{"compound": "ilmenite-type ZnTiO3", "space_group": "R-3", "system": "start: r²SCAN", "experiment": "band gap 3.1 eV", "method": "GW (G0W0 from r2SCAN)", "calculated VBM–CBM gap [eV]": 5.12}
{"compound": "ZrTiNi2Ge2", "space_group": "P-4m2", "method": "r2SCAN", "bulk modulus K [GPa]": 153}
{"compound": "Hf2SnO5", "space_group": "Pca2_1", "system": "Sc(Hf) center", "method": "a hydrogen-like model (on r2SCAN+rVV10's band mass)", "remark": "a hydrogen-like estimate", "trap depth of the deepest defect level, relative to the nearest band edge [eV]": 0.06, "depth of the impurity acceptor level above the top of the valence band [eV]": 0.06}
{"compound": "SrCa3CdO5", "space_group": "R3m", "method": "r2SCAN", "formation energy from the elements [eV per atom]": -2.77}
{"compound": "Be3TeSe2", "space_group": "P6_1", "method": "r2SCAN+rVV10", "average volume per atom [Å3/atom]": 18.8}
{"compound": "Pb2TiO6", "space_group": "Pbcn", "method": "an optimally tuned hybrid with spin-orbit coupling", "calculated VBM–CBM gap [eV]": 2.20}
{"compound": "LiY2Sc3Si2Te", "space_group": "I4/mmm", "method": "r2SCAN", "formation energy from the elements [eV per atom]": -0.81}
{"compound": "TaO2Cl", "space_group": "Cmcm", "method": "HSE06", "calculated smallest direct band-gap energy Eg,dir [eV]": 4.02, "calculated band gap in the presence of spin-orbit coupling [eV]": 3.76, "crystal density [g/cc]": 5.23, "energy relative to competing phases [meV/atom]": 19}